BaC8 in Fddd was studied in r2SCAN, where its mean Bader basin volume V_Bader of Ba equals 34.0 Å³ and its mean Bader basin volume V_Bader of C equals 9.6 Å³.

Within r2SCAN+rVV10, C5H3ClCuN2O2 in Pbcm, no. 57 is found to have a bandgap pressure coefficient αP of -51.4 meV/GPa, a computed slope of Eg versus the natural logarithm of volume of 1.17 eV, a computed rate of change of the minimum vertical gap with the natural logarithm of volume of 0.78 eV, a fractional change in magnetic moment per fractional change in volume of 0.10 and a bulk modulus B of 22.7 GPa.

Within r2SCAN, CaPd3Au in Imma is found to have a density of electronic states at εF of 0.44 per eV per atom.

CsLiUSe3 in Cmcm was studied in r2SCAN+rVV10, where its mh* along c equals 4.7 mₑ and its hole effective mass along a equals 7.5 mₑ.

Within r2SCAN, LaCuAl3 in I-4m2 is found to have a mean atoms-in-molecules (AIM) charge on La of 1.37 e, a mean atoms-in-molecules (AIM) charge on Cu of -1.11 e and a mean atoms-in-molecules (AIM) charge on Al of -0.09 e.

Zn3Au4MgLa2 in P-4m2, no. 115 was studied in r2SCAN, where its shortest Au–Zn bond length equals 2.57 Å, its shortest Mg–Au bond length equals 2.70 Å and its shortest La–Zn bond length equals 3.32 Å.

Within r2SCAN, FeMo5Ta6 in Immm, no. 71 is found to have a mean Bader basin volume V_Bader of Ta of 15.4 Å³, a mean Bader basin volume V_Bader of Mo of 17.7 Å³ and a mean Bader basin volume V_Bader of Fe of 14.9 Å³.

CdAc2N2Br2 in C2/m, no. 12 was studied in r2SCAN+rVV10, where its energy above the hull (EAH) equals 12 meV/atom, its atomization energy per atom equals 4.63 eV/atom, its ρ_calc equals 7.13 g/cm³ and its formation enthalpy with spin-orbit coupling equals -1.543 eV/atom.

Within r2SCAN+rVV10, EuKPSe4 in Pnma, no. 62 is found to have an energy above the hull (EAH) of 18 meV/atom, an atomization energy per atom of 3.68 eV/atom and a ρ_calc of 4.45 g/cm³.

MoBi2O6 in Cmce, no. 64 was studied in r2SCAN, where its ρ_calc equals 8.41 g/cm³. Measurements on MoBi2O6 (koechlinite, Pca21) find a density of 8.28 g/cm³ (X-ray density).

Within r2SCAN, InY2La in Imm2, no. 44 is found to have a density of electronic states at εF of 0.85 per eV per atom.

Within r2SCAN, Zn6Rh5Mg in Immm, no. 71 is found to have a density of electronic states at εF of 0.28 per eV per atom.

Pt13In9 in C2/m was studied in r2SCAN, where its shortest Pt–In bond length equals 2.68 Å.

NiCu2Rb3Cl9 in P-3m1, no. 164 was studied in r2SCAN+U, where its resistivity–mean free path product along the worst axis equals 87.4 ×10⁻¹⁶ Ω m² and its spin polarization P of the electric current equals 100 %.

Within r2SCAN, Al4NiFe2 in I4/mmm, no. 139 is found to have a shortest Fe–Al bond length of 2.49 Å and a shortest Ni–Al bond length of 2.49 Å.

Mg3O2H2F4 in Pnnm, no. 58 was studied in HSE06, where its computed electronic band gap equals 7.9 eV.

Within r2SCAN, MgAl3Ge3 in R-3 is found to have a volume of 21 Å³ per atom.

MnCrMo in Imma, no. 74 was studied in r2SCAN, where its imaginary part of the interband dielectric function at 0.5 eV equals 96, its imaginary part of the interband dielectric function at 0.75 eV equals 59, its imaginary part of the interband dielectric function at 1 eV equals 50, its imaginary part of the interband dielectric function at 1.25 eV equals 42, its imaginary part of the interband dielectric function at 1.5 eV equals 41 and its imaginary part of the interband dielectric function at 2 eV equals 37.

Within HSE06, IrCaNa2O4 in P2/m, no. 10 is found to have a computed electronic band gap of 1.2 eV.

SrAu2Zn3 in P6/mmm was studied in r2SCAN, where its mean Bader basin volume V_Bader of Sr equals 18.7 Å³, its mean Bader basin volume V_Bader of Au equals 23.6 Å³ and its mean Bader basin volume V_Bader of Zn equals 16.9 Å³.

Within r2SCAN+U, PuFeRa2O6 in Fm-3m, no. 225 is found to have an electron effective mass for density of states calculations of 23 mₑ, an electron effective density of states (Nc) at 300 K of 2.7e+21 per cm³, an energy of the next same-spin conduction band above the lowest conduction band of 0.29 eV, an energy distance to the bottom of the conduction band of opposite spin of 0.59 eV, a hole effective mass of 4.7 mₑ and a hole DOS mass mdh of 5.0 mₑ.

Within r2SCAN+rVV10, AuY4Te3 in Cmmm, no. 65 is found to have an elastic constant C11 of 103 GPa, an elastic constant C12 of 24.0 GPa, an elastic constant C13 of 66.6 GPa, an elastic constant C22 of 139 GPa, an elastic constant C23 of 19.3 GPa and an elastic constant C33 of 107 GPa.

Within r2SCAN, AgPtYLa in F-43m, no. 216 is found to have a CIELAB lightness L* of 67, an a* value of 4, a yellowness (b*) of -9 and a CIELAB chroma C* of 10.

PbSe3 in Pnma, no. 62 was studied in r2SCAN+rVV10, where its real permittivity ε′ at 633 nm equals 12 and its imaginary part of the relative permittivity at 633 nm equals 10.